Crystal  Symmetry  Case  Theory  Result
triclinic Ag2LiInBr2Cl4  P1, no. 1  same cell size and shape as Na2LiInBr2Cl4  r2SCAN+D4  direction-averaged optical dielectric constant 3.454; mean long-wavelength refractive index 1.858
rhombohedral LuSnSbTe4  R3m, no. 160  -  r2SCAN+rVV10  electron band mass 0.23 m_0